{"formula": "SrCu4As2", "sg": "R-3m", "case": "(0001) surface", "xc": "GGA-PBEsol", "WF [eV]": 2.16}
{"formula": "In7GaO12", "sg": "C2/c", "xc": "r²SCAN", "ΔHf [eV atom⁻¹]": -1.86}
{"formula": "NbNiOs", "sg": "Cmcm", "xc": "r2SCAN+rVV10", "volume per atom [Å3/atom]": 14.2}
{"formula": "CoAs", "sg": "P63/mmc", "case": "(21-30) surface", "xc": "r²SCAN", "WF [eV]": 4.94}
{"formula": "MnFe3Al4", "sg": "I4/mmm", "case": "(110) slab", "xc": "r²SCAN", "γ_surf [J m⁻²]": 1.74}
{"formula": "Rb4SrI6", "sg": "R-3c", "xc": "r²SCAN", "magnetic moment [μB per atom]": 0.00}
{"formula": "YCu2Te3", "sg": "C2/m", "xc": "r2SCAN+rVV10", "Wulff shape elongation": 1.39, "flatness of the Wulff construction": 1.16, "surface area fraction of the dominant form on the equilibrium crystal shape [%]": 23, "area-averaged γ of the equilibrium crystal shape (ECS) [J m⁻²]": 0.433, "formation energy at a particle size of 5 nm [eV atom⁻¹]": -0.590, "ECS sphericity": 0.89}
{"formula": "Y2ZnAl3", "sg": "R-3m", "case": "face: (0 2 1)", "xc": "r²SCAN", "(021) surface energy (lowest-energy termination) [J m⁻²]": 1.33}
{"formula": "Li4MgHg", "sg": "P21/m", "xc": "r²SCAN", "shear elastic modulus [GPa]": 12, "Young's modulus E [GPa]": 32}
{"formula": "Nb4VS8", "sg": "P63/mmc", "xc": "r²SCAN", "remark": "the magnetic order is undecided", "largest site-resolved magnetic moment [Bohr magnetons]": 1.77, "volume magnetization μ0M [T]": 0.09, "Fermi-level spin polarization magnitude [%]": 11, "energy gain of the FM state over the most stable alternative spin configuration [meV per magnetic atom]": 0.0}
{"formula": "Tb2Pd5Ge2", "sg": "P4/mmm", "case": "(001) slab", "xc": "r²SCAN", "γ_surf [J m⁻²]": 1.25}
{"formula": "MgRu2P", "sg": "Fm-3m", "xc": "r²SCAN", "magnetic moment [μB per atom]": 0.00}